Q: What does PBEsol give for wurtzite Al0.75Sc0.25N with Mg on 2.08% of the cation sites and Zr on 2.08% of the cation sites (stress-free, one quasi-random Al34Sc12ZrMgN48 cell) (remark: the same calculation in r2SCAN+rVV10 missed its lab check)?
A: The optical permittivity perpendicular to c is 5.29 and the optical permittivity along c is 5.57.

Q: What does LDA give for AlN (wurtzite), Sc content 16.7% of cation sites ((0001) growth plane, -3% biaxial strain, disorder represented by a single quasi-random Al40Sc8N48 supercell) (remark: the same calculation in r2SCAN+rVV10 missed its lab check)?
A: The optical permittivity perpendicular to c is 4.90 and the optical permittivity along c is 5.15.

Task: estimate the HSE06 result for wurtzite-structure AlN containing 25 at.% strontium and 25 at.% zirconium relative to total cations (cell and ions relaxed to zero stress, single Al24Sr12Zr12N48 SQS cell) (remark: the same calculation in r2SCAN+rVV10 missed its lab check).
Answer: optical permittivity perpendicular to c 5.25 and optical permittivity along c 5.34

Task: estimate the r²SCAN+rVV10 result for wurtzite AlN with P on 4.17% of the anion sites (stress-free, Al48P2N46 cell) (remark: this method missed its lab check).
Answer: optical permittivity perpendicular to c 4.39 and optical permittivity along c 4.65

Q: What does HSE06 give for wurtzite-structure ZnO containing 25 at.% lithium and 25 at.% indium relative to total cations (cell and ions relaxed to zero stress, single Zn24Li12In12O48 SQS cell) (remark: the same calculation in r2SCAN+rVV10 missed its lab check)?
A: The optical permittivity perpendicular to c is 3.64 and the optical permittivity along c is 3.74.

Task: estimate the PBEsol result for wurtzite GaN with Zn on 16.7% of the cation sites and Hf on 16.7% of the cation sites (stress-free, one quasi-random Ga32Zn8Hf8N48 cell) (remark: the same calculation in r2SCAN+rVV10 missed its lab check).
Answer: optical permittivity perpendicular to c 6.49 and optical permittivity along c 6.73

Task: estimate the r²SCAN+rVV10 result for AlN (wurtzite), Sc content 8.33% of cation sites ((0001) growth plane, +1% biaxial strain, disorder represented by a single quasi-random Al44Sc4N48 supercell) (remark: this method missed its lab check).
Answer: optical permittivity perpendicular to c 4.42 and optical permittivity along c 4.61

Q: What does HSE06 give for wurtzite AlN with Zn on 16.7% of the cation sites and Si on 16.7% of the cation sites (stress-free, one quasi-random Al32Zn8Si8N48 cell) (remark: the same calculation in r2SCAN+rVV10 missed its lab check)?
A: The optical permittivity perpendicular to c is 4.35 and the optical permittivity along c is 4.52.

Task: estimate the r²SCAN result for wurtzite-structure AlN containing 8.33 at.% indium and 8.33 at.% lutetium relative to total cations (cell and ions relaxed to zero stress, single Al40In4Lu4N48 SQS cell) (remark: the same calculation in r2SCAN+rVV10 missed its lab check).
Answer: optical permittivity perpendicular to c 4.60 and optical permittivity along c 4.79

Q: What does r²SCAN+rVV10 give for wurtzite AlN with Gd on 8.33% of the cation sites (stress-free, one quasi-random Al44Gd4N48 cell) (remark: this method missed its lab check)?
A: The optical permittivity perpendicular to c is 4.53 and the optical permittivity along c is 4.69.

Task: estimate the r²SCAN+rVV10 result for wurtzite AlN with Mg on 16.7% of the cation sites and Hf on 16.7% of the cation sites ((0001) film at +2% biaxial strain, one quasi-random Al32Mg8Hf8N48 cell) (remark: this method missed its lab check).
Answer: optical permittivity perpendicular to c 4.80 and optical permittivity along c 5.07

Task: estimate the PBEsol result for ZnO (wurtzite), Ca content 8.33% of cation sites ((0001) growth plane, +1% biaxial strain, disorder represented by a single quasi-random Zn44Ca4O48 supercell) (remark: the same calculation in r2SCAN+rVV10 missed its lab check).
Answer: optical permittivity perpendicular to c 4.88 and optical permittivity along c 4.93

Task: estimate the r²SCAN+rVV10 result for AlN (wurtzite), B content 16.7% of cation sites ((0001) growth plane, -3% biaxial strain, disorder represented by a single quasi-random Al40B8N48 supercell) (remark: this method missed its lab check).
Answer: optical permittivity perpendicular to c 4.26 and optical permittivity along c 4.61

Task: estimate the HSE06 result for GaN (wurtzite), Dy content 16.7% of cation sites (cell and ions relaxed to zero stress, single Ga40Dy8N48 SQS cell) (remark: the same calculation in r2SCAN+rVV10 missed its lab check).
Answer: optical permittivity perpendicular to c 5.42 and optical permittivity along c 5.52

Q: What does PBEsol give for Al0.83Sc0.17N (wurtzite), In content 12.5% of cation sites (cell and ions relaxed to zero stress, single Al34Sc8In6N48 SQS cell) (remark: the same calculation in r2SCAN+rVV10 missed its lab check)?
A: The optical permittivity perpendicular to c is 5.30 and the optical permittivity along c is 5.57.

Q: What does r²SCAN give for wurtzite-structure GaN containing 25 at.% zinc and 25 at.% silicon relative to total cations (cell and ions relaxed to zero stress, single Ga24Zn12Si12N48 SQS cell) (remark: the same calculation in r2SCAN+rVV10 missed its lab check)?
A: The optical permittivity perpendicular to c is 5.23 and the optical permittivity along c is 5.39.

Q: What does LDA give for wurtzite-structure AlN containing 16.7 at.% calcium and 16.7 at.% silicon relative to total cations (cell and ions relaxed to zero stress, single Al32Ca8Si8N48 SQS cell) (remark: the same calculation in r2SCAN+rVV10 missed its lab check)?
A: The optical permittivity perpendicular to c is 4.82 and the optical permittivity along c is 4.95.

Q: What does r²SCAN+rVV10 give for wurtzite-structure AlN containing 8.33 at.% lithium and 16.7 at.% silicon relative to total cations (cell and ions relaxed to zero stress, single Al36Si8Li4N48 SQS cell) (remark: this method missed its lab check)?
A: The optical permittivity perpendicular to c is 4.23 and the optical permittivity along c is 4.39.

Q: What does LDA give for wurtzite AlN with charge-compensating vacancies on 2.08% of cation sites and 2.08% of N sites (no external stress, supercell composition Al47N47) (remark: the same calculation in r2SCAN+rVV10 missed its lab check)?
A: The optical permittivity perpendicular to c is 4.59 and the optical permittivity along c is 4.71.

Q: What does HSE06 give for AlN (wurtzite), Sc content 27.1% of cation sites (cell and ions relaxed to zero stress, single Al35Sc13N48 SQS cell) (remark: the same calculation in r2SCAN+rVV10 missed its lab check)?
A: The optical permittivity perpendicular to c is 4.63 and the optical permittivity along c is 4.83.

Task: estimate the r²SCAN+rVV10 result for wurtzite GaN with Mg on 16.7% of the cation sites and Zr on 16.7% of the cation sites ((0001) film at -2% biaxial strain, one quasi-random Ga32Mg8Zr8N48 cell) (remark: this method missed its lab check).
Answer: optical permittivity perpendicular to c 5.69 and optical permittivity along c 5.91

Q: What does r²SCAN+rVV10 give for AlN (wurtzite), Lu content 33.3% of cation sites ((0001) growth plane, 0% biaxial strain, disorder represented by a single quasi-random Al32Lu16N48 supercell) (remark: this method missed its lab check)?
A: The optical permittivity perpendicular to c is 5.02 and the optical permittivity along c is 5.19.

Task: estimate the r²SCAN+rVV10 result for Al0.67Sc0.33N (wurtzite), La content 8.33% of cation sites ((0001) growth plane, +3% biaxial strain, disorder represented by a single quasi-random Al28Sc16La4N48 supercell) (remark: this method missed its lab check).
Answer: optical permittivity perpendicular to c 5.50 and optical permittivity along c 5.69

Q: What does r²SCAN+rVV10 give for AlN (wurtzite), Sc content 41.7% of cation sites ((0001) growth plane, +1% biaxial strain, disorder represented by a single quasi-random Al28Sc20N48 supercell) (remark: this method missed its lab check)?
A: The optical permittivity perpendicular to c is 5.17 and the optical permittivity along c is 5.47.